Calculated properties

Task: estimate the r²SCAN+rVV10 result for P63mc BeO(11-20) on P42/mnm GeO2(100), fit 2.
Answer: work of separation 0.245 J/m², shortest distance across 2.71 Å and interface dipole 0.0628 eV

Task: estimate the HSE06 with spin–orbit coupling result for the AlGaSb (Al content 37.5%)–GaSb heterointerface grown on InAs0.875P0.125(001).
Answer: electron barrier from the first layer into the second -0.264 eV, hole barrier from the first layer into the second -0.164 eV, calculated first layer's gap 1.05 eV and calculated second layer's gap 0.627 eV

Q: What does r²SCAN+rVV10 give for BeO (11-20) on ErAuSn (110)?
A: The work of separation is 0.678 J/m², the shortest distance across is 2.39 Å and the interface dipole is -0.616 eV.

Task: estimate the r²SCAN+rVV10 result for NaHF2 (01-12) on hexagonal CdSe (11-20).
Answer: work of separation 0.229 J/m², shortest distance across 2.41 Å and interface dipole -0.854 eV

Task: estimate the r²SCAN with HSE06 band edges result for the Sb3Rh/amorphous SiO2 interface (remark: a learned potential made the glass; doubtful).
Answer: hole barrier 4.82 eV

Q: What does r²SCAN+rVV10 give for Pt (111) on Mg2V2O7 (001) (remark: this method failed a lab check: work of separation)?
A: The work of separation is 0.835 J/m².

Q: What does r²SCAN+rVV10 give for CoGe2 (111) on CuBSe2 (101) (remark: this method failed a lab check: work of separation)?
A: The work of separation is 1.23 J/m².

Task: estimate the DFT-r2SCAN result for Cu2Al3 intermetallic in P-3m1, no. 164.
Answer: shear modulus 65 GPa and Young's modulus 165 GPa

Q: What does DFT-r2SCAN give for titanium gallium hydride (Ti6Ga2H) in P-3m1, no. 164?
A: The bulk modulus is 131 GPa.

Q: What does r²SCAN+rVV10 give for Im-3m W(110) on P42/mnm SnO2(110)?
A: The shortest distance across is 2.12 Å and the interface dipole is -1.07 eV.

Q: What does r²SCAN+rVV10 with HSE06 band edges give for Au (111)/Cu2ZnSiS4 (110) (remark: this method failed a lab check: a barrier's change between two metals on one substrate)?
A: The electron barrier is 1.79 eV and the hole barrier is 0.914 eV.

Q: What does r²SCAN+rVV10 give for P63/mmc Ti2AlC(0001) on P-3m1 CaCd2P2(10-11)?
A: The shortest distance across is 2.39 Å and the interface dipole is 1.38 eV.

Q: What does r²SCAN+rVV10 give for Pm-3n V3Sn(100) on P42/mnm SnO2(100)?
A: The shortest distance across is 1.75 Å and the interface dipole is -2.34 eV.

Task: estimate the an estimate of the branch point (r²SCAN) result for SrGa2O4 (strontium gallate) in P21/c, no. 14.
Answer: height of the branch point above the valence-band top 3.25 eV

Task: estimate the r²SCAN+rVV10 with HSE06 band edges result for the CsICl2 (01-12)/AlAs (110) heterointerface.
Answer: valence offset (film less substrate) -0.631 eV and conduction offset (film less substrate) 0.595 eV

Q: What does r²SCAN+rVV10 give for CuBSe2 (110) on Bi2Te2Se (0001)?
A: The work of separation is 0.246 J/m², the shortest distance across is 3.45 Å and the interface dipole is -0.0443 eV.

Task: estimate the r²SCAN+rVV10 result for Pnma IrGe(001) on F-43m BeSe(110), fit 2.
Answer: shortest distance across 2.23 Å and interface dipole -0.300 eV

In the lab, CdTe (P63mc) shows a density of 5.9 g/cm³ (wurtzite, 300 K). In the lab, CdTe (zincblende, F-43m) shows a cohesive energy of 2.08 eV per atom.
Q: What does r²SCAN+rVV10 give for wurtzite cadmium telluride in P63mc, no. 186?
A: The density is 5.75 g/cm³, the energy above competing phases is -285 meV/atom and the cohesive energy is 2.43 eV/atom.

Q: What does HSE06 with r²SCAN's spin-orbit shift give for a vertical MoTeSe/PtTeS heterostructure of monolayers?
A: The calculated lower sheet's gap is 1.23 eV and the calculated upper sheet's gap is 1.59 eV.

Q: What does r²SCAN+rVV10 give for F-43m BN(110) on Fd-3m C(111), fit 3?
A: The shortest distance across is 1.44 Å.

Q: What does r²SCAN+rVV10 give for TaB (001) on MgO (100)?
A: The shortest distance across is 2.22 Å and the interface dipole is 1.66 eV.

Task: estimate the r²SCAN+rVV10 result for RbF (100) on Sr3Ti2O7 (001).
Answer: work of separation 0.908 J/m², shortest distance across 2.60 Å and interface dipole -1.26 eV

Task: estimate the r²SCAN+rVV10 with HSE06 band edges result for the BaMg2As2 (0001)/Te2O5 (100) heterointerface.
Answer: valence offset (film less substrate) 2.44 eV and conduction offset (film less substrate) 0.679 eV

Task: estimate the r²SCAN+rVV10 result for MgS (100) on RuS2 (100).
Answer: work of separation 0.465 J/m², shortest distance across 2.63 Å and interface dipole -0.760 eV

Q: What does r²SCAN+rVV10 give for I4/mmm WSi2(110) on P63mc GaN(11-20), fit 2 (remark: this method failed a lab check: work of separation)?
A: The work of separation is 2.05 J/m².

Task: estimate the r²SCAN+rVV10 with HSE06 band edges result for the TiNiSn (110)/c-BN (110) heterointerface.
Answer: valence offset (film less substrate) 2.32 eV and conduction offset (film less substrate) -2.88 eV

Task: estimate the DFT-r2SCAN result for hcp Y in P63/mmc.
Answer: work of adhesion to MgO(001) by r2SCAN 0.69 J/m², energy of the interface with MgO(001) by r2SCAN 1.50 J/m² and wetting ratio with MgO(001) by r2SCAN 0.32

Q: What does r²SCAN+rVV10 with HSE06 band edges give for the CdP2 (010)/monoclinic HfO2 (10-1) heterointerface?
A: The valence offset (film less substrate) is 3.55 eV and the conduction offset (film less substrate) is 7.78e-05 eV.

Task: estimate the r²SCAN with HSE06 band edges result for TiAl on CdS(0001) (remark: this method failed a lab check: a barrier's change between two contacts on one III–V crystal; this method failed a lab check: a barrier's change between two nitrides or other such compounds on Si or Ge).
Answer: electron barrier -0.341 eV and hole barrier 2.50 eV

Q: What does DFT-r2SCAN give for Mg4OSe3 in Pmn21?
A: The volume is 21.6 Å³ per atom.

Task: estimate the r²SCAN+rVV10 result for a vertical WTeSe/HfSeS heterostructure of monolayers.
Answer: binding energy 15.5 meV/Å², spacing 3.41 Å and interface dipole -0.0467 eV

Q: What does r²SCAN+rVV10 give for Pd (111) on K2PtCl6 (110), coincidence cell 3 (remark: this method failed a lab check: work of separation)?
A: The work of separation is 0.597 J/m².